## monoclinic V$_3$MgO$_8$ (P2$_1$/c, #14)
r²SCAN+U results
effective mass of electrons: 5.50 mₑ

## orthorhombic Cs$_2$S$_5$ (P2$_1$2$_1$2$_1$, #19)
r²SCAN+rVV10 results
effective mass of electrons: 1.80 mₑ

## Li2ErYSe4 (P2/m)
DFT (r2SCAN) results
effective mass of electrons: 0.48 mₑ

## cubic Au$_3$Er$_3$Sb$_4$ (I$\bar{4}$3d, #220)
DFT (r2SCAN) results
effective mass of electrons: 0.29 mₑ

## orthorhombic Mg$_2$O$_2$F$_5$ (Cmmm, #65)
DFT (r2SCAN) results
effective mass of electrons: 7.40 mₑ

## monoclinic PuNpRb$_2$S$_4$ (P2/m, #10)
r²SCAN+rVV10 results
effective mass of electrons: 8.40 mₑ

## rhombohedral ordered TlI$_{0.5}$Cl$_{0.5}$ (R3m, #160)
r²SCAN+rVV10 results
effective mass of electrons: 0.54 mₑ

## tetragonal Cu$_2$ErPrO$_2$S$_2$ (P4mm, #99)
DFT (r2SCAN) results
effective mass of electrons: 0.38 mₑ

## LiCuHfSe3 (P21/m)
DFT (r2SCAN) results
effective mass of electrons: 0.52 mₑ

## tetragonal CoCu$_2$Cl$_4$ (I$\bar{4}$2m, #121)
r²SCAN+U results
effective mass of electrons: 15.00 mₑ

## cubic MnMgK$_2$F$_6$ (Fm$\bar{3}$m, #225)
r²SCAN+U results
effective mass of electrons: 0.54 mₑ

## orthorhombic Ni$_2$Li$_3$F$_7$ (Cmc2$_1$, #36)
r²SCAN+U results
effective mass of electrons: 27.00 mₑ